According to PET-OMat-S (machine-learned potential), TiCo6Si6 [P6/mmm] has a polycrystalline shear modulus in the Voigt-Reuss-Hill approximation of 129.8 GPa, a VRH Young's modulus of 321.3 GPa, a single-crystal elastic constant C11 of 354.0 GPa, a single-crystal elastic constant C12 of 98.33 GPa, a single-crystal elastic constant C13 of 117.5 GPa and a single-crystal elastic constant C33 of 486.3 GPa.